According to PET-OMAD-S (machine-learned potential), PbFBr (P4/nmm) (remark: without LO-TO splitting) has a maximum zone-center phonon frequency (no LO-TO splitting) of 254 cm-1.
According to vdW-DF-C09, PtCuAl2 (P-6m2) has a min. optical phonon freq. at Γ (imag. as negative) of 84.37 cm-1.
At the DFT-r2SCAN level, RuIrGeTi (P4mm) shows a cell volume per atom of 14.4 Å³ per atom.
According to DFT-PBEsol, molybdenum phosphide (P-6m2) has a min. optical phonon freq. at Γ (imag. as negative) of 409.4 cm-1.